the gas-phase oxidative addition Ni(CO)3 + H2S → NiH(SH)(CO)3 was studied in CCSD(T)//ωB97X-D3(BJ) (remark: the same calculation in ωB97M-V missed its lab check on activation energies; a large T1 diagnostic; its basis overbinds saddles with such heavy atoms, so the barrier is probably too low), where its ΔH‡ (298 K, singlet path, vs. separated reactants) equals 80.3 kJ mol⁻¹. Within r²SCAN+rVV10, a Si dangling bond (backed by two O and one Ge) near the interface of SiO2 on Ge(001) (1.1 Å into the amorphous SiO2 from interface 2, total charge 0, reaction: Si• + NH3 → Si-NH2 + H) (remark: one path at one site in one model; the bonds that change differ from those named; the released atom ends up bonded, not free; the products have a lower arrangement; not checked against measurements) is found to have an energy of the transition state relative to the final state of 0.30 eV. Within PBEsol ΔSCF on r²SCAN+rVV10 geometries, an O atom (bonded to C and Si, and to Ta of the surface; O-C 1.43 Å, O-Si 1.84 Å, O-surface Ta 2.21 Å; one of 2 alike) of intact adsorbed Si(OEt)4 on distorted, bare (100) slab of cubic TaN (coverage 0.65 per nm²) (remark: not checked against measurements; the thin slab distorts; the surface is metastable, as it has a lower form; the slab is probably too thin, so it may be 0.4 eV off; the hole is probably overscreened in this small cell) is found to have a core-level O 1s binding-energy shift (relative to O bonded to C and Si in gaseous Si(OEt)4, after adding the adsorbate-free surface's work function) of -1.19 eV. the dissociation of adsorbed AlH(CH3)2 into adsorbed AlH(CH3) and CH3 on the Al/Rh-terminated RhAl(110) surface bearing 5.9 Cl atoms per nm² (1.01 nm² cell) was studied in r²SCAN+rVV10//rev-vdW-DF2 (remark: the same calculation in rev-vdW-DF2 missed its lab check on clean surfaces' barriers; a bond is so stretched that an adsorbate may be little more than its pieces; the layer rearranges into a higher form than its reference, and a lower one may exist; it may split as it lands; no saddle, and the path may rise further), where its energy of the highest point on the proposed path relative to the adsorbed reactant equals 0.41 eV. Within binary-encounter-Bethe (BEB) theory on G0W0 levels//ωB97X-D3(BJ), gaseous ZnMe(OiPr) (name: isopropoxo(methyl)zinc) (remark: not checked against measurements) is found to have a Maxwell-averaged electron ionisation rate coefficient ⟨σv⟩ at T_e = 2 eV of 3.3e-16 m³/s, a Maxwell-averaged electron ionisation rate coefficient ⟨σv⟩ at T_e = 3 eV of 2.8e-15 m³/s, a Maxwell-averaged electron ionisation rate coefficient ⟨σv⟩ at T_e = 5 eV of 1.9e-14 m³/s and a Maxwell-averaged electron ionisation rate coefficient ⟨σv⟩ at T_e = 10 eV of 1.1e-13 m³/s. The O atom (of those within 4 Å) whose 1s level changes most at an O vacancy (charge +2) in amorphous mixed oxide of indium, gallium and zinc in the atomic proportions 5:1:6 was studied in HSE06 ΔSCF on r²SCAN geometries (remark: not checked against measurements; a learned potential made the glass; without the cell's charged background, about 0.2 eV higher per unit of positive charge; some sites aren't minima in HSE06; some sites include a lasting rearrangement of the glass), where its mean core-level binding-energy shift ΔE_B of O 1s (5 sites bonded to 1 In and 3 Zn, zero at the O average of the defect-free film) equals 0.64 eV. The reaction OH(surface) + HF(g) → F(surface) + H2O(g) on Si(111), with one OH on each top Si atom, after replacing 2.6 OH per nm² by F (1.15 nm² cell) was studied in HSE06//r²SCAN+rVV10 (remark: r2SCAN+rVV10 missed its lab check on metals), where its avg. reaction energy, zero to current coverage equals -0.34 eV and its mean reaction energy between 0.9 nm⁻² and this coverage equals -0.35 eV. hexagonal MoS2 (2H, P63/mmc) with 6.25% Cl occupancy of the S site (2.3×10²¹ Cl atoms/cm³) (bulk layered crystal, periodic array of neutral dopants, at the undoped r2SCAN+rVV10 lattice, site symmetry 3m, no spin-orbit coupling) was studied in LAK on r²SCAN+rVV10 geometries (remark: not checked against measurements; another form is close in energy, and other methods may prefer it; its carriers are neither clearly free nor bound), where its E_c(K) − E_CBM in the undoped host equals 0.039 eV.